Simulation summary

Ga₆Al₂NP₇ (Pm, no. 6) | MACE-MPA-0+D3(BJ) (machine-learned potential) | Debye temperature (elastic): 411.0 K
HfVSe4 (P2/m), at 4 GPa | PBE | density of states within about 0.2 eV of the Fermi energy: 0.412 states/eV per atom | spin polarization around the Fermi energy: 61.68 % | largest local magnetic moment (spin contribution): 1.469 μB
TiNi4Al (F-43m), -2.4% biaxial strain in the (001) plane | r2SCAN | mass density: 7.333 g/cm3 | avg. NN distance r_NN: 2.405 angstrom | minimum first-shell coordination distance d_min of Ni: 2.267 angstrom | maximum distance from Ni to its first-shell neighbors: 2.337 angstrom | lattice strain perpendicular to the (001) planes: 2.710 %
Li₄MgCdO₄ (C2/m, no. 12) | MACE-MPA-0 (machine-learned potential) | atomic volume: 11.4 Å^3/atom
LiVNI (P-6m2, no. 187) | PBE+D3(BJ) (remark: doubtful) | density of states within about 0.2 eV of the Fermi energy: 0.785 states/eV per atom
LaGa2 (P6/mmm), +1% biaxial strain in the (0001) plane | revPBE+D3(BJ) | theoretical energy band gap: 0.00 eV; vs observed: unstrained LaGa2 (P6/mmm): band gap = 0 eV (a metal, no gap)
Na₂ZnGe (Cmcm, no. 63) | revPBE (remark: doubtful) | density of states within about 0.2 eV of the Fermi energy: 0.082 states/eV per atom
VN (P6₃/mmc, no. 194), at 9 GPa | PBEsol | mass density: 6.557 g/cm3 | avg. NN distance r_NN: 2.033 angstrom | minimum distance from V to any other atom: 2.033 angstrom; vs observed: VN (cubic, Fm-3m) at ambient pressure: density = 6.11 g/cm³
LaTaO₄ (P-4m2, no. 115) | PBEsol0 | theoretical minimum direct energy gap: 4.816 eV
IrAl3 (R-3m), -2.4% uniaxial strain along [1-100], other dimensions held | PET-OMAD-S (machine-learned potential) | E_strained − E_unstrained: 5.529 meV atom⁻¹ | uniaxial stress (tension positive): -4.945 GPa
Hg8S5Se3 (P3m1) | Stillinger-Weber (force field) | atomic volume: 26.2 Å^3/atom
ScPb₂SbO₆ (P4/mmm, no. 123), P4/mmm order with 67% unlike pairs | PET-OMat-S (machine-learned potential) | energy per atom referenced to the Fm-3m atomic arrangement: 39.02 meV atom⁻¹